{"formula": "Ir4BiSb3P4", "sg": "P1, No. 1", "xc": "HSE12", "remark": "doubtful: it includes the strain energy of another functional's geometry", "enthalpy of mixing ΔH_mix from the P21/c end members IrSbP and IrBiP [meV/atom]": 6.648}
{"formula": "Ir2BiSbP2", "sg": "P2_1, No. 4", "xc": "WC", "remark": "doubtful: it includes the strain energy of another functional's geometry", "enthalpy of mixing ΔH_mix from the P21/c end members IrSbP and IrBiP [meV/atom]": 8.884}